Calculated properties

trigonal CeHfSbO6 (P-31c) by HSE06 (remark: the magnetic order is undecided) -> net spin moment 0.11 μB/atom